Simulation summary

r²SCAN+U gives Ca2CrNbO6 (P21/c) a magnitude of C_Q(Cr) of 1.08 MHz, a highest nuclear quadrupole resonance frequency of chromium of 0.550 MHz, a V_zz at the Nb nucleus of -1.37 ×10²¹ V/m², a quadrupole asymmetry parameter for niobium of 0.44, a magnitude of C_Q(Nb) of 10.6 MHz and a highest nuclear quadrupole resonance frequency of niobium of 1.74 MHz. r²SCAN predicts that Ba8In2Ge (C2/m) has a magnitude of C_Q(Ge) of 22.1 MHz and a highest nuclear quadrupole resonance frequency of germanium of 3.66 MHz. r²SCAN+rVV10 predicts that Cs3ScAs2 (Ibam) has a magnitude of C_Q(As) of 35.2 MHz and a highest nuclear quadrupole resonance frequency of arsenic of 17.8 MHz. r²SCAN predicts that La2MgZn6 (P-3m1) has a magnitude of C_Q(Mg) of 3.13 MHz, a highest nuclear quadrupole resonance frequency of magnesium of 0.939 MHz, a V_zz at the Zn nucleus of 2.59 ×10²¹ V/m², a quadrupole asymmetry parameter for zinc of 0.84, a magnitude of C_Q(Zn) of 7.65 MHz and a highest nuclear quadrupole resonance frequency of zinc of 2.08 MHz. r²SCAN+rVV10 predicts that CuInZrTe3 (P21/m) has a magnitude of C_Q(In) of 85.9 MHz, a highest nuclear quadrupole resonance frequency of indium of 14.3 MHz, a V_zz at the Zr nucleus of -2.87 ×10²¹ V/m², a quadrupole asymmetry parameter for zirconium of 0.07, a magnitude of C_Q(Zr) of 12.2 MHz and a highest nuclear quadrupole resonance frequency of zirconium of 3.65 MHz. r²SCAN+rVV10 predicts that C2H6KNO4S2 (P21/c) has a magnitude of C_Q(N) of 4.19 MHz and a highest nuclear quadrupole resonance frequency of nitrogen of 3.93 MHz. r²SCAN+U gives NiMnSc2O6 (P21/c) a magnitude of C_Q(Mn) of 15.9 MHz, a highest nuclear quadrupole resonance frequency of manganese of 4.70 MHz, a V_zz at the Sc nucleus of -4.58 ×10²¹ V/m², a quadrupole asymmetry parameter for scandium of 0.85, a magnitude of C_Q(Sc) of 24.4 MHz and a highest nuclear quadrupole resonance frequency of scandium of 4.81 MHz. r²SCAN predicts that AgSiBO4 (I-4) has a magnitude of C_Q(B) of 0.017 MHz, a highest nuclear quadrupole resonance frequency of boron of 0.009 MHz, a V_zz at the O nucleus of 9.58 ×10²¹ V/m², a quadrupole asymmetry parameter for oxygen of 0.38, a magnitude of C_Q(O) of 5.93 MHz and a highest nuclear quadrupole resonance frequency of oxygen of 1.73 MHz. r²SCAN+rVV10 gives LaInPo2 (Amm2) a magnitude of C_Q(In) of 217 MHz and a highest nuclear quadrupole resonance frequency of indium of 35.4 MHz. r²SCAN predicts that Rb2IrBr2F4 (I4/mmm) has a magnitude of C_Q(Br) of 334 MHz, a highest nuclear quadrupole resonance frequency of bromine of 167 MHz, a V_zz at the F nucleus of 15.8 ×10²¹ V/m² and a quadrupole asymmetry parameter for fluorine of 0.54. r²SCAN+rVV10 gives SrScBi2 (R-3m) a magnitude of C_Q(Sc) of 1.06 MHz, a highest nuclear quadrupole resonance frequency of scandium of 0.228 MHz, a V_zz at the Bi nucleus of 1.16 ×10²¹ V/m², a quadrupole asymmetry parameter for bismuth of 0.00, a magnitude of C_Q(Bi) of 11.8 MHz and a highest nuclear quadrupole resonance frequency of bismuth of 1.97 MHz. r²SCAN+rVV10 gives BaPdThSe3 (Cmcm) a magnitude of C_Q(Th) of 957 MHz and a highest nuclear quadrupole resonance frequency of thorium of 279 MHz.